Calculated properties

HP-SnPdLa by r2SCAN → formation energy -1.0 eV/atom
BiNi2Gd5 (I4/mcm) by r2SCAN → maximum on-site magnetic moment 7.39 μB, saturation magnetisation μ_0M_s 2.21 T, absolute spin polarisation at the Fermi level 39 %, E(lowest non-FM order) − E(FM) 28 meV per magnetic atom
V2GdO4(213) (I41/amd) by r2SCAN → surface energy σ 1.5 J m-2
Zr3ZnO (Cmcm), (130) surface by the study of adsorption in HSE06+D4 (starting from r²SCAN's structures) → ΔE_ads of H (HSE06-D4) -1.30 eV
InMg2AgSe4 (Pmn21) by r2SCAN → volume per atom 27 Å^3/atom
TiNb2B4 (Immm), (110) surface by PBEsol → surface energy σ 3.5 J m-2
TiMg56Si7N48 (F222) by HSE06 → calculated energy gap 2.8 eV
GaCe3N (Pm-3m) by r2SCAN → volume per atom 23 Å^3/atom
antiperovskite Sr3SbN (Pm-3m) by r2SCAN → volume per atom 28 Å^3/atom
Sn2MgSr2Li (P21/c) by r2SCAN → magnetic moment 0.0 Bohr magnetons per atom
WPt7Pd8F48 (R-3) by r²SCAN0 → formation energy -1.8 eV/atom
Pb2SrCl6 (Pnma) by r2SCAN → magnetic moment 0.0 Bohr magnetons per atom
Ba2Zr3S8 (C2/m), (31-1) surface by r²SCAN+rVV10 → surface energy σ 0.5 J m-2
Sr2OsH6 (Fm-3m) by r2SCAN → calculated lowest direct bandgap 2.84 eV
Ga2BaO4 (P21/c) by r2SCAN → calculated energy gap 4.0 eV
NdScSi (I4/mmm) by r²SCAN, from the Fermi surface → average plasma frequency ωp 2.22 eV
chalcopyrite ZnSiAs2 (I-42d) by r2SCAN → magnetic moment 0.0 Bohr magnetons per atom
MnLaGe2 (P21/m) by r2SCAN → magnetic moment 0.0 Bohr magnetons per atom
MgSr3Si2O8 (C2/c) by r²SCAN+rVV10 → density ρ 4.42 g/cm^3, energy relative to competing phases -14 meV per atom, cohesive energy (E_coh) 6.18 eV/atom
cuspidine-type Ga2La4O9 by HSE06 → calculated lowest direct bandgap 5.37 eV, density ρ 5.70 g/cm^3, energy relative to competing phases -20 meV per atom
AlTlTe2(110) (I4/mcm) by r²SCAN+rVV10 (remark: about 1.1 eV more on a face of like energy) → electron affinity Eea calculated with a semilocal XC functional 3.69 eV, ionization energy (IE) calculated with a semilocal XC functional 4.57 eV
ZnCd2MgO4 (Imma) by HSE06 → calculated lowest direct bandgap 1.96 eV
Ba4Mn3O10 (Cmce) by r²SCAN+U → density ρ 6.08 g/cm^3, energy relative to competing phases -10 meV per atom
Cr5SiB2 (I4/mcm) by r2SCAN → maximum on-site magnetic moment 1.62 μB, saturation magnetisation μ_0M_s 0.00 T, absolute spin polarisation at the Fermi level 0.00 %